Calculated properties

a-SiO$_2$ surface terminated by OH (4.1 nm⁻²), with Ru(PhEt)(Et-chd) anchored through Ru to the O of a surface O-H group whose H has moved to the Et-chd ligand, H2 adsorbed, 1.45 nm² slab cell, gas phase at 10 Pa by transition-state theory on ωB97M-V//r2SCAN+rVV10 (remark: not checked against measurements; one patch of a glass that a learned potential made; the precursor's own reaction is doubtful; the slab has a lower form) -> log10(equilibrium coverage) of the molecularly adsorbed species at 250 °C, as a fraction of sites and with reactions neglected -7.9
amorphous Si3N4 with 4.3 NH2 and 4.3 NH per nm², (ethylcyclopentadienyl)(pyrrolyl)ruthenium adsorbed on a full inhibitor layer of acetic acid (bound by AcOH + NH2* → C2H3O2* + NH3; 4.3 per nm²), 1.16 nm² cell, gas at 10 Pa by transition-state theory on rev-vdW-DF2//r2SCAN+rVV10 (remark: not checked against measurements; one patch of a glass that a learned potential made; the slab has a lower form; with estimated vibrations) -> log10(equilibrium coverage) of the molecularly adsorbed species at 250 °C, as a fraction of sites and with reactions neglected -7.7
amorphous Al$_2$O$_3$ surface with an OH density of 7.2 nm⁻², MoO2Cl2 adsorbed on a full inhibitor layer of HCOOH (bound by HCOOH + OH* → CHO2* + H2O; 4.5 per nm²), 1.11 nm² slab cell, gas phase at 10 Pa by transition-state theory on optB88-vdW//r2SCAN+rVV10 (remark: not checked against measurements; one patch of a glass that a learned potential made; the slab has a lower form; with estimated vibrations) -> log10(equilibrium coverage) of the molecularly adsorbed species at 400 °C, as a fraction of sites and with reactions neglected -5.9
clean tungsten (110) surface, tricarbonyl(trimethylenemethane)ruthenium adsorbed on a full inhibitor layer of acetylacetone (enol) (bound by Hacac → C5H7O2* + ½ H2; 2.7 per nm²), 1.48 nm² slab cell, gas phase at 10 Pa by transition-state theory on rev-vdW-DF2//r2SCAN+rVV10 (remark: not checked against measurements; with estimated vibrations) -> log10(equilibrium coverage) of the molecularly adsorbed species at 250 °C, as a fraction of sites and with reactions neglected -10.7
clean ruthenium (0001) surface, bis(ethylcyclopentadienyl)ruthenium adsorbed on a full inhibitor layer of trichloro(propyl)silane (bound by Si(nPr)Cl3 → SiC3H7Cl* + 2 Cl*; 1.3 per nm²), less one molecule per cell,, 1.57 nm² slab cell, gas phase at 10 Pa by transition-state theory on optB88-vdW//r2SCAN+rVV10 (remark: not checked against measurements; with estimated vibrations) -> log10(equilibrium coverage) of the molecularly adsorbed species at 250 °C, as a fraction of sites and with reactions neglected 0.0
amorphous HfO$_2$ surface with an OH density of 6.7 nm⁻², tetrakis(tert-butoxo)hafnium adsorbed on a full inhibitor layer of trimethoxy(propyl)silane (bound by Si(nPr)(OMe)3 + H* → SiC5H13O2* + CH4O; 2.5 per nm²), 1.19 nm² slab cell, gas phase at 10 Pa by transition-state theory on HSE06-D3(BJ)//r2SCAN+rVV10 (remark: not checked against measurements; crowded by its periodic images; one patch of a glass that a learned potential made; with estimated vibrations) -> log10(equilibrium coverage) of the molecularly adsorbed species at 250 °C, as a fraction of sites and with reactions neglected -8.8
Mo(110) with a (2×1) overlayer of 0.5 ML O in threefold hollow sites, aniline adsorbed, 1.12 nm² slab cell, gas phase at 10 Pa by transition-state theory on optB88-vdW//r2SCAN+rVV10 (remark: not checked against measurements) -> log10(equilibrium coverage) of the molecularly adsorbed species at 250 °C, as a fraction of sites and with reactions neglected -1.7